Task: estimate the LC-ωPBE-D3(BJ)/SMD//B3LYP-D4 result for the aqueous cleavage of the Si-Si bond of Si(SiH3)3-SiH3 (a cluster model of silicon) by water (helped by H3PO4) (3 further explicit waters, etchant at 1 mol/L, associative path) (remark: this method missed its lab check).
Answer: maximum Gibbs energy rise from the reactants or any minimum to a later transition state at 25 °C 182.3 kJ/mol and lg(k/s⁻¹) per bond from Eyring theory at 25 °C and c(etchant) = 1 mol/L -19.2

Task: estimate the LC-ωPBE-D3(BJ)/SMD//B3LYP-D4 result for Si–N bond cleavage in water of the SiON model cluster Si(OSiH$_{3}$)(NH$_{2}$)$_{2}$–NHSiH$_{3}$ by HF with added H$_{3}$PO$_{4}$ (3 further explicit waters, etchant at 1 mol/L, its parts already together, an alternative to the lowest path found, associative path) (remark: this method missed its lab check; ωB97M-V's Si-N barriers are far below those from measured etch rates).
Answer: maximum Gibbs energy rise from the reactants or any minimum to a later transition state at 25 °C 49.7 kJ/mol

Q: What does LC-ωPBE-D3(BJ)/SMD//B3LYP-D4 give for Si–O scission (cluster: Si(CH$_{3}$)(OH)$_{2}$-OSiH$_{3}$, model for: low-k OSG, etchant: aq. HF$_{2}$⁻) (4 further explicit waters, etchant at 1 mol/L, an alternative to the lowest path found, associative path) (remark: this method missed its lab check)?
A: The maximum Gibbs energy rise from the reactants or any minimum to a later transition state at 25 °C is 61.6 kJ/mol.

Q: What does r2SCAN-D4/SMD//B3LYP-D4 give for the breaking of the Hf-O bond in a cluster model of HfO$_{2}$, Hf(OH)F$_{2}$-OHf(OH)$_{3}$, on reaction with HCl in the aqueous phase (3 further explicit waters, etchant at 1 mol/L, its parts already together, a path on which the metal first binds the new group) (remark: this method missed its lab check; the metal has fewer neighbors than in many solids, so may react far more easily than its film; the metal may hold too few waters; ωB97M-V's barriers on metals are below measured ones; forms with a further bridge, which can be much lower, were left out)?
A: The maximum Gibbs energy rise from the reactants or any minimum to a later transition state at 25 °C is 61.9 kJ/mol and the log10 k (Eyring, per bond, k in s⁻¹, 25 °C, 1 M preassociated etchant) is 2.0.

Q: What does PBE0-D3(BJ)/SMD//B3LYP-D4 give for H$_{3}$O⁺-assisted cleavage of the In–N bond by HF in water for the InF$_{2}$(H$_{2}$O)-NHIn(OH)$_{2}$(H$_{2}$O) cluster model of InN (3 further explicit waters, etchant at 1 mol/L, its parts already together, a path on which the metal first binds the new group) (remark: this method missed its lab check; the metal has fewer neighbors than in many solids, so may react far more easily than its film; the metal may hold too few waters; ωB97M-V's barriers on metals are below measured ones; forms with a further bridge, which can be much lower, were left out)?
A: The maximum Gibbs energy rise from the reactants or any minimum to a later transition state at 25 °C is 78.3 kJ/mol and the log10 k (Eyring, per bond, k in s⁻¹, 25 °C, 1 M preassociated etchant) is -0.9.

Q: What does r2SCAN-D4/SMD//B3LYP-D4 give for aqueous Si–N cleavage of the Si(OH)$_{3}$-NHSi(NH$_{2}$)$_{3}$ cluster model of SiN_x with water as the reactant and H$_{3}$PO$_{4}$ as the promoter (3 further explicit waters, etchant at 1 mol/L, an alternative to the lowest path found, associative path) (remark: this method missed its lab check; ωB97M-V's Si-N barriers are far below those from measured etch rates)?
A: The maximum Gibbs energy rise from the reactants or any minimum to a later transition state at 25 °C is 71.7 kJ/mol.

Q: What does r2SCAN-D4/SMD//B3LYP-D4 give for H$_{3}$O⁺-mediated Ge–O bond hydrolysis in GeH(SiH$_{3}$)$_{2}$–OH (SiGe cluster model) in aqueous solution (3 further explicit waters, etchant at 1 mol/L, associative path) (remark: this method missed its lab check)?
A: The maximum Gibbs energy rise from the reactants or any minimum to a later transition state at 25 °C is 28.3 kJ/mol and the lg(k/s⁻¹) per bond from Eyring theory at 25 °C and c(etchant) = 1 mol/L is 7.8.

Task: estimate the LC-ωPBE-D3(BJ)/SMD//B3LYP-D4 result for the Ge-Ge bond oxidation by aqueous H$_{2}$SO$_{5}$ in wet etching of germanium (modeled as a GeH(GeH$_{3}$)(OH)-GeH$_{3}$ cluster) (3 further explicit waters, etchant at 1 mol/L, its parts already together, an alternative to the lowest path found, one-step oxidation) (remark: this method missed its lab check; ωB97M-V's barriers for Ge and SiGe are far above those from measured etch rates).
Answer: maximum Gibbs energy rise from the reactants or any minimum to a later transition state at 25 °C 133.3 kJ/mol

Q: What does ωB97M-V/SMD//B3LYP-D4 give for the aqueous cleavage of the Hf-O bond of Hf(OH)$_{3}$-OY(OH)$_{2}$(H$_{2}$O) (a cluster model of doped or mixed HfO$_{2}$) by H$_{3}$PO$_{4}$ (3 further explicit waters, etchant at 1 mol/L, a path on which the metal first binds the new group) (remark: this method missed its lab check; the metal has fewer neighbors than in many solids, so may react far more easily than its film; the metal may hold too few waters; ωB97M-V's barriers on metals are below measured ones; forms with a further bridge, which can be much lower, were left out)?
A: The Gibbs free energy barrier at 25 °C (largest rise from the reactants or any preceding minimum, including off-path minima) is 48.7 kJ/mol and the lg(k/s⁻¹) per bond from Eyring theory at 25 °C and c(etchant) = 1 mol/L is 4.3.

Q: What does PBE0-D3(BJ)/SMD//B3LYP-D4 give for the oxidation of edge-site SiH-H at its Si-H bond on a Si₁₀ cage cluster capped with H (a model of the silicon (100) surface) by H$_{2}$O$_{2}$ in the presence of HCl in water (3 further explicit waters, etchant at 1 mol/L, its parts already together, one-step oxidation) (remark: this method missed its lab check)?
A: The maximum Gibbs energy rise from the reactants or any minimum to a later transition state at 25 °C is 115.3 kJ/mol and the log10 k (Eyring, per bond, k in s⁻¹, 25 °C, 1 M preassociated etchant) is -7.4.

Q: What does DLPNO-CCSD(T)/CBS//B3LYP-D4 plus ωB97M-V/SMD solvation give for the aqueous cleavage of the Si-O bond of Si(OH)2F-OSi(OH)3 (a cluster model of SiO2) by water (1 further explicit water, in pure water, associative path) (remark: this method missed its lab check)?
A: The maximum Gibbs energy rise from the reactants or any minimum to a later transition state at 25 °C is 87.7 kJ/mol and the log10 of the Eyring rate constant per bond (s⁻¹) in pure water at 25 °C is -2.6.

Q: What does PBE0-D3(BJ)/SMD//B3LYP-D4 give for the aqueous cleavage of the W-O bond of WO2(OH)-OWO2OH (a cluster model of WO3) by HBr (3 further explicit waters, etchant at 1 mol/L, its parts already together, an alternative to the lowest path found, a path on which the metal first binds the new group) (remark: this method missed its lab check; the metal has fewer neighbors than in many solids, so may react far more easily than its film; the metal may hold too few waters; ωB97M-V's barriers on metals are below measured ones; forms with a further bridge, which can be much lower, were left out)?
A: The maximum Gibbs energy rise from the reactants or any minimum to a later transition state at 25 °C is 56.6 kJ/mol.

Task: estimate the r2SCAN-D4/SMD//B3LYP-D4 result for the aqueous cleavage of the Si-O bond of Si(OH)3-OSi(OH)2F (a cluster model of SiO2) by OH⁻ (3 further explicit waters, etchant at 1 mol/L, associative path) (remark: this method missed its lab check).
Answer: maximum Gibbs energy rise from the reactants or any minimum to a later transition state at 25 °C 59.5 kJ/mol and lg(k/s⁻¹) per bond from Eyring theory at 25 °C and c(etchant) = 1 mol/L 2.4

Task: estimate the r2SCAN-D4/SMD//B3LYP-D4 result for the aqueous cleavage of the Si-N bond of Si(CH3)3-NHSiH3 (a cluster model of SiCN) by water (helped by NH3) (3 further explicit waters, etchant at 1 mol/L, associative path) (remark: this method missed its lab check; ωB97M-V's Si-N barriers are far below those from measured etch rates).
Answer: maximum Gibbs energy rise from the reactants or any minimum to a later transition state at 25 °C 107.8 kJ/mol and lg(k/s⁻¹) per bond from Eyring theory at 25 °C and c(etchant) = 1 mol/L -6.1

Task: estimate the ωB97M-V/C-PCM//B3LYP-D4 result for the wet-etch step in which HF and H$_{3}$O⁺ cleave the Si-O bond of Si(CH$_{2}$CH$_{2}$CF$_{3}$)(OH)$_{2}$-OSiH$_{3}$, a cluster representing a low-κ film or a silane monolayer, in aqueous solution (3 further explicit waters, etchant at 1 mol/L, its parts already together, an alternative to the lowest path found, associative path) (remark: this method missed its lab check).
Answer: maximum Gibbs energy rise from the reactants or any minimum to a later transition state at 25 °C 89.0 kJ/mol

Q: What does r2SCAN-D4/SMD//B3LYP-D4 give for the aqueous cleavage of the Si-H bond of Si-H on the dimer of a nine-atom cage cut from Si(100) and capped with H (a cluster model of silicon) by HF with H3O⁺ (3 further explicit waters, etchant at 1 mol/L, its parts already together, direct path with no adduct) (remark: this method missed its lab check)?
A: The maximum Gibbs energy rise from the reactants or any minimum to a later transition state at 25 °C is 124.4 kJ/mol and the log10 k (Eyring, per bond, k in s⁻¹, 25 °C, 1 M preassociated etchant) is -9.0.

Task: estimate the ωB97M-V/C-PCM//B3LYP-D4 result for the H$_{3}$PO$_{4}$-assisted hydrolysis of the Si-H bond of Si(OSiH$_{3}$)(SiH$_{3}$)$_{2}$-H in aqueous solution (cluster model of silicon's native oxide) (3 further explicit waters, etchant at 1 mol/L, associative path) (remark: this method missed its lab check).
Answer: maximum Gibbs energy rise from the reactants or any minimum to a later transition state at 25 °C 115.3 kJ/mol and lg(k/s⁻¹) per bond from Eyring theory at 25 °C and c(etchant) = 1 mol/L -7.4

Q: What does r2SCAN-D4/SMD//B3LYP-D4 give for the aqueous cleavage of the Si-N bond of Si(NH2)F2-NHSiH3 (a cluster model of silicon nitride) by water (helped by NH3) (3 further explicit waters, etchant at 1 mol/L, an alternative to the lowest path found, associative path) (remark: this method missed its lab check; ωB97M-V's Si-N barriers are far below those from measured etch rates)?
A: The maximum Gibbs energy rise from the reactants or any minimum to a later transition state at 25 °C is 42.7 kJ/mol.

Q: What does DLPNO-CCSD(T)/CBS//B3LYP-D4 plus ωB97M-V/SMD solvation give for Si-Si bond oxidation by H$_{2}$O$_{2}$ in water (silicon cluster model SiF$_{3}$-SiH$_{2}$F) (3 further explicit waters, etchant at 1 mol/L, an alternative to the lowest path found, multistep oxidation) (remark: this method missed its lab check)?
A: The maximum Gibbs energy rise from the reactants or any minimum to a later transition state at 25 °C is 46.6 kJ/mol.

Task: estimate the PBE0-D3(BJ)/SMD//B3LYP-D4 result for Ge–Ge scission by F⁻ in aqueous media (germanium modeled as the Ge(GeH$_{3}$)(OH)$_{2}$–GeH$_{3}$ cluster) (1 further explicit water, etchant at 1 mol/L, associative path) (remark: this method missed its lab check; with so few waters the barrier may be far off; ωB97M-V's barriers for Ge and SiGe are far above those from measured etch rates).
Answer: maximum Gibbs energy rise from the reactants or any minimum to a later transition state at 25 °C 82.5 kJ/mol and lg(k/s⁻¹) per bond from Eyring theory at 25 °C and c(etchant) = 1 mol/L -1.7

Q: What does ωB97M-V/C-PCM//B3LYP-D4 give for the aqueous cleavage of the Si-C bond of Si(OH)2F-CH3 (a cluster model of a low-k organosilicate) by NH2O⁻ (3 further explicit waters, etchant at 1 mol/L, an alternative to the lowest path found, associative path) (remark: this method missed its lab check)?
A: The maximum Gibbs energy rise from the reactants or any minimum to a later transition state at 25 °C is 157.9 kJ/mol.

Task: estimate the PBE0-D3(BJ)/SMD//B3LYP-D4 result for the aqueous cleavage of the Si-N bond of Si(OPO(OH)2)(OH)2-NHSiH3 (a cluster model of nitride in phosphoric acid) by OH⁻ with N(CH3)4⁺ (3 further explicit waters, etchant at 1 mol/L, its parts already together, an alternative to the lowest path found, associative path) (remark: this method missed its lab check; ωB97M-V's Si-N barriers are far below those from measured etch rates).
Answer: maximum Gibbs energy rise from the reactants or any minimum to a later transition state at 25 °C 65.5 kJ/mol

Task: estimate the LC-ωPBE-D3(BJ)/SMD//B3LYP-D4 result for aqueous-phase hydrolytic cleavage of the Si–F bond of Si(OH)$_{3}$-F with H$_{3}$O⁺ as the acid (4 further explicit waters, etchant at 1 mol/L, an alternative to the lowest path found, associative path) (remark: this method missed its lab check; probably too high, as the hydronium must stay beside the bond).
Answer: maximum Gibbs energy rise from the reactants or any minimum to a later transition state at 25 °C 91.0 kJ/mol

Task: estimate the r2SCAN-D4/SMD//B3LYP-D4 result for the Si–Si bond-breaking reaction of OH⁻ with SiH$_{3}$-SiH$_{3}$, a cluster model for silicon, in water (no further explicit waters, etchant at 1 mol/L, associative path) (remark: this method missed its lab check; the vibrations don't confirm a saddle; with so few waters the barrier may be far off).
Answer: maximum Gibbs energy rise from the reactants or any minimum to a later transition state at 25 °C 25.4 kJ/mol and lg(k/s⁻¹) per bond from Eyring theory at 25 °C and c(etchant) = 1 mol/L 8.3